First-principles data

crystal, symmetry, system, method, remark, E_vac − EF [eV], experimental value
Sc5Ag4Al, P4/mmm, "(110) surface, 7.2 Å film", HSE06, -, 3.63, -
(100) AlGeTa4 surface, I422, 12.5 Å film, r2SCAN+D3(BJ), -, 3.79, -
(010) N6TaTi2Zr3 surface, C2/m, 4.7 Å film, HSE06, -, 2.80, -
(010) ordered TiW0.5Mo0.5C2 surface, C2/m, 6.1 Å film, r²SCAN, -, 4.14, -
(311) Ag surface, -, 4.9 Å film, PBEsol+D3(BJ), -, 4.36, "Ag (fcc, Fm-3m): work function 4.3 eV"
TiNb4, C2/m, "(100) surface, 13.4 Å film", optB88-vdW, -, 4.00, -
(110) Al2Cu4ScTi surface, I41/amd, 6.4 Å film, HSE06, -, 4.01, -
Ag4Zr, -, "thin (110)-oriented layer, about 14 Å thick ({210} on the underlying cubic axes), with Zn for the outermost Ag", r²SCAN, -, 4.50, -
(001) AgPt4 surface, C2/m, 6.0 Å film, r2SCAN+rVV10, -, 6.07, -
Ti2ZnZr3, -, "thin (110)-oriented layer, about 9 Å thick, with V for the outermost Ti", PBEsol, -, 3.95, -
(10-10) Ge3La2Zn6 surface, P-62m, 13.2 Å film, HSE06, -, 3.13, -
AuF2, Cmce, "2D form, 4 layers", SOGGA, -, 6.17, -
Sc2NO, C2/c, "(010) surface, 12.5 Å film", HSE06, -, 3.14, -
(110) AuCu2 surface, I4/mmm, 6.5 Å film, HISS+SOC, doubtful, 4.90, -
(100) NbPd6Pt2 surface, C2/m, 11.1 Å film, r²SCAN, -, 4.69, -
Au3Ag4, Immm, "(010) surface, 6.1 Å film", HSE06, -, 4.48, -